## CaSO4 (P6222), neutral S interstitial, 36-atom cell
PBEsol results
largest displacement magnitude among host-lattice atoms: 4.318 angstrom

## InAs (P3m1), neutral H interstitial, 36-atom cell
PBE results
largest displacement magnitude among host-lattice atoms: 0.657 angstrom

## face-centered cubic rhodium metal, Rhᵢ×, 27-atom host supercell
PBE results
largest displacement magnitude among host-lattice atoms: 0.371 angstrom

## zinc-blende gallium bismuthide (F4̄3m, no. 216), Biᵢ×, 32-atom host supercell
PBEsol results
largest displacement magnitude among host-lattice atoms: 2.380 angstrom

## HfZr2TiO8 (I-4), neutral Zr interstitial, 24-atom cell
PBE results
largest displacement magnitude among host-lattice atoms: 0.289 angstrom

## Al₃NO₃ (R3̄m, no. 166), Nᵢ×, 28-atom host supercell
PBEsol results
largest displacement magnitude among host-lattice atoms: 0.563 angstrom

## GeSi₃ (P2₁/m, no. 11), Siᵢ×, 32-atom host supercell
PBE results
largest displacement magnitude among host-lattice atoms: 0.132 angstrom

## GaIn₃Cd₂O₈ (R3̄m, no. 166), Inᵢ×, 28-atom host supercell
PBEsol results
largest displacement magnitude among host-lattice atoms: 1.888 angstrom

## Pt₂SSe₂Te (Pm, no. 6), Hᵢ×, 24-atom host supercell
PBE+D3(BJ) results
largest displacement magnitude among host-lattice atoms: 0.492 angstrom

## PtPdSi (F-43m), neutral Si interstitial, 24-atom cell
PBE results
largest displacement magnitude among host-lattice atoms: 0.074 angstrom

## Ta2Nb2C3 (R3m), neutral Ta interstitial, 28-atom cell
PBEsol results
largest displacement magnitude among host-lattice atoms: 2.183 angstrom

## HfSSe (P3m1, no. 156), Sᵢ×, 27-atom host supercell
r2SCAN+D3(BJ) results
largest displacement magnitude among host-lattice atoms: 1.058 angstrom

## CaF₂ (calcium fluoride) (I4/mmm, no. 139), Cuᵢ×, 24-atom supercell at +1% (001) epitaxial strain
PBE results
largest displacement magnitude among host-lattice atoms: 0.097 angstrom

## SbPbBiO₆ (P312, no. 149), Sbᵢ×, 27-atom host supercell
r2SCAN results
remark: doubtful: the result may have an error that comes from the set-up or the analysis
largest displacement magnitude among host-lattice atoms: 2.490 angstrom

## YB₆ (yttrium hexaboride) (Pm3̄m, no. 221), Cᵢ×, 28-atom host supercell
PBEsol results
largest displacement magnitude among host-lattice atoms: 0.518 angstrom

## FeB-type titanium monosilicide (Pnma, no. 62), Bᵢ×, 32-atom host supercell
PBEsol results
largest displacement magnitude among host-lattice atoms: 0.227 angstrom

## MgSr₂H₆ (P3̄m1, no. 164), Liᵢ×, 27-atom host supercell
PBEsol results
largest displacement magnitude among host-lattice atoms: 0.459 angstrom

## calcite-type manganese carbonate, Oᵢ×, 40-atom host supercell
r2SCAN results
largest displacement magnitude among host-lattice atoms: 0.737 angstrom

## TlLuSe₂ (R3̄m, no. 166), Oᵢ×, 28-atom host supercell
r2SCAN results
largest displacement magnitude among host-lattice atoms: 1.207 angstrom

## Zn₂Mg₃O₅ (R3̄m, no. 166), Hᵢ×, 40-atom host supercell
PBE results
largest displacement magnitude among host-lattice atoms: 0.344 angstrom

## SrBa₃ (P6₃/mmc, no. 194), Nᵢ×, 24-atom host supercell
PBEsol results
largest displacement magnitude among host-lattice atoms: 0.432 angstrom

## Mo₃WN₄ (P6̄m2, no. 187), Nᵢ×, 32-atom host supercell
PBEsol results
largest displacement magnitude among host-lattice atoms: 0.496 angstrom

## La2LuScO6 (Pm), neutral O vacancy (site 4 of 6), 30-atom cell
PBEsol results
largest displacement magnitude among host-lattice atoms: 0.181 angstrom

## Ti₂La₂SiO₉ (C2/m, no. 12), Siᵢ×, 28-atom host supercell
PBEsol results
largest displacement magnitude among host-lattice atoms: 0.843 angstrom